Computed values

Crystal & Space group & Case & Functional & Remark & Result \\
\hline
Al$_{3}$Lu & Pm-3m & 0.2 at.% Al-rich & PBEsol + dilute-defect thermodynamics & the same calculation in r2SCAN missed its lab check on diffusion in compounds; a lower path may exist & Q$_{eff}$ (E$_{f}$ + E$_{m}$) for diffusion via Lu vacancies at 300 °C 3.77 eV; Arrhenius activation energy of Al antisite-vacancy pair diffusion at 300 °C, including defect formation and migration 3.47 eV; effective E$_{a}$ of diffusion by the divacancy mechanism at 300 °C, sum of formation and migration energies 3.74 eV; Arrhenius activation energy of diffusion by Lu interstitials at 300 °C, including defect formation and migration 5.52 eV \\
LuSi & Cmcm & 0.2 at.% Lu-rich & PBEsol + dilute-defect thermodynamics & the same calculation in r2SCAN missed its lab check on diffusion in compounds & sum of effective vacancy formation and migration energies for Lu vacancy diffusion along b at 300 °C 6.96 eV; effective activation energy for diffusion via Lu interstitials along the b axis at 300 °C (formation + migration) 6.33 eV; effective activation energy for diffusion via Si interstitials along the b axis at 300 °C (formation + migration) 6.49 eV \\